Computed values

aqueous [La(NH2OH)(OH)(H2O)6]²⁺, square antiprismatic, singlet, ligand bound by 1 amine N, protonated at O on N; ligand, in any protonation state: hydroxylamine; B3LYP-D4/C-PCM with no outer waters; bond length from La to the ligand's amine N: 2.784 Å; bond length from La to hydroxide: 2.410 Å; shortest bond length from La to water: 2.647 Å; longest bond length from La to water: 2.660 Å